DFT results

a-InGaZnO4, Zn atom (bonded to 4 O; 3.67 Å from the defect) at an O vacancy holding one H (charge +1; as H on metal; the missing O was bonded to 2 In and 2 Zn; nearest metals Zn at 1.9 Å, In at 2.0 Å, In at 2.4 Å, Zn at 2.5 Å and Zn at 3.8 Å); DFT-r2SCAN (remark: not checked against measurements; a learned potential made the glass; without the cell's charged background, about 0.2 eV higher per unit of positive charge; with the core hole its sign may differ); initial-state chemical shift of the Zn 1s binding energy from its mean in the defect-free film: -0.28 eV; ΔEB(Zn 1s, initial state) with respect to the same site in the defect-free cell: 0.08 eV
indium zinc oxide (amorphous, 1 In per 5 Zn), Zn atom (bonded to 4 O; 3.44 Å from the defect) at an O vacancy holding one H (charge +1; as H on metal; the missing O was bonded to 4 Zn; nearest metals Zn at 2.0 Å, Zn at 2.1 Å, Zn at 2.2 Å, Zn at 2.6 Å and Zn at 3.6 Å); DFT-r2SCAN (remark: not checked against measurements; a learned potential made the glass; includes a lasting rearrangement of the glass; without the cell's charged background, about 0.2 eV higher per unit of positive charge; with the core hole its sign may differ); initial-state chemical shift of the Zn 1s binding energy from its mean in the defect-free film: 0.32 eV; ΔEB(Zn 1s, initial state) with respect to the same site in the defect-free cell: 0.36 eV
amorphous In-Ga-Zn oxide (In:Ga:Zn = 1:1:2), Zn atom (bonded to 4 O; 3.47 Å from the defect) at an O vacancy (charge 0; the missing O was bonded to 2 In and 2 Zn; nearest metals Zn at 1.7 Å, In at 1.8 Å, In at 2.5 Å, Zn at 2.6 Å and Zn at 3.5 Å); DFT-r2SCAN (remark: not checked against measurements; a learned potential made the glass; with the core hole its sign may differ); initial-state chemical shift of the Zn 1s binding energy from its mean in the defect-free film: 0.37 eV; ΔEB(Zn 1s, initial state) with respect to the same site in the defect-free cell: 0.08 eV
amorphous mixed oxide of indium, gallium and zinc in the atomic proportions 1:3:6, Zn atom (bonded to 4 O; 3.03 Å from the defect) at an O vacancy (charge +2; the missing O was bonded to 2 Ga and 1 Zn; nearest metals Ga at 1.8 Å, Zn at 2.0 Å, Ga at 2.7 Å, Zn at 3.0 Å and Zn at 3.5 Å); DFT-r2SCAN (remark: not checked against measurements; a learned potential made the glass; includes a lasting rearrangement of the glass; without the cell's charged background, about 0.2 eV higher per unit of positive charge; with the core hole its sign may differ); initial-state chemical shift of the Zn 1s binding energy from its mean in the defect-free film: 0.22 eV; ΔEB(Zn 1s, initial state) with respect to the same site in the defect-free cell: 0.16 eV
amorphous In-Ga-Zn oxide (In:Ga:Zn = 1:1:4), Zn atom (bonded to 4 O; 2.46 Å from the defect) at interstitial H (charge -1; as H on metal; nearest metals Zn at 1.6 Å, Zn at 2.0 Å, Zn at 2.5 Å, Zn at 2.7 Å and Zn at 3.1 Å); DFT-r2SCAN (remark: not checked against measurements; a learned potential made the glass; usually not the lowest form at this charge; without the cell's charged background, about 0.2 eV higher per unit of positive charge; with the core hole its sign may differ); initial-state chemical shift of the Zn 1s binding energy from its mean in the defect-free film: -0.01 eV; ΔEB(Zn 1s, initial state) with respect to the same site in the defect-free cell: -0.14 eV
amorphous In-Ga-Zn oxide (In:Ga:Zn = 4:1:1), Zn atom (with a share of the trapped electrons; neighbours O at 1.97, 1.98 and 2.47 Å; nearest metal In at 2.53 Å; 2.32 Å from the defect) at interstitial H (charge -1; as a hydroxyl; nearest metals Zn at 2.3 Å, In at 2.5 Å, In at 2.6 Å, In at 2.6 Å and In at 2.8 Å); DFT-r2SCAN (remark: not checked against measurements; a learned potential made the glass; it may ionize in a larger cell; metals trap two of the electrons, and in HSE06 such forms are almost never as stable as charge +1; without the cell's charged background, about 0.2 eV higher per unit of positive charge; with the core hole its sign may differ); initial-state chemical shift of the Zn 1s binding energy from its mean in the defect-free film: 0.88 eV; ΔEB(Zn 1s, initial state) with respect to the same site in the defect-free cell: 0.37 eV
amorphous mixed oxide of indium, gallium and zinc in the atomic proportions 5:1:6, Zn atom (bonded to 4 O; 3.18 Å from the defect) at interstitial H (charge -1; as H on metal; nearest metals Zn at 1.9 Å, In at 2.0 Å, In at 2.2 Å, Zn at 3.2 Å and Ga at 3.3 Å); DFT-r2SCAN (remark: not checked against measurements; a learned potential made the glass; usually not the lowest form at this charge; without the cell's charged background, about 0.2 eV higher per unit of positive charge; with the core hole its sign may differ); initial-state chemical shift of the Zn 1s binding energy from its mean in the defect-free film: 0.25 eV; ΔEB(Zn 1s, initial state) with respect to the same site in the defect-free cell: -0.10 eV
gallium zinc oxide (amorphous, 1 Ga per 5 Zn), Zn atom (bonded to 4 O; 3.95 Å from the defect) at interstitial H (charge -1; as a hydroxyl; nearest metals Zn at 2.2 Å, Ga at 2.3 Å, Zn at 2.5 Å, Zn at 2.6 Å and Zn at 2.7 Å); DFT-r2SCAN (remark: not checked against measurements; a learned potential made the glass; metals trap two of the electrons, and in HSE06 such forms are almost never as stable as charge +1; includes a lasting rearrangement of the glass; without the cell's charged background, about 0.2 eV higher per unit of positive charge; with the core hole its sign may differ); initial-state chemical shift of the Zn 1s binding energy from its mean in the defect-free film: -0.06 eV; ΔEB(Zn 1s, initial state) with respect to the same site in the defect-free cell: 0.02 eV